When Cr2O3(01-12) (R-3c) on 4H SiC(11-20) is calculated with r²SCAN+rVV10 with HSE06 band edges, the valence offset (film less substrate) is -1.47 eV and the conduction offset (film less substrate) is -0.0694 eV.